Formula & Space group & Functional & Formation energy from the elements [eV atom⁻¹] \\
\hline
NbRhNi & I4mm & PBEsol & -0.33 \\
TaPdCu$_4$ & F$\bar{4}$3m & TM & -0.11 \\
Sr$_2$PtH$_4$ & I4/mmm & vdW-DF3-opt1 & -0.70 \\
Ag$_2$CaPbBr$_6$ & R3 & r2SCAN & -1.29 \\